DFT results

DFT (PBEsol) predicts that CoRhAs$_2$S$_2$ [No. 4] has a volume per atom of 14.9 A^3/atom.

MACE-MPA-0 (machine-learned potential) predicts that RuRhCrFeP$_4$ [No. 6] has a volume per atom of 12.8 A^3/atom.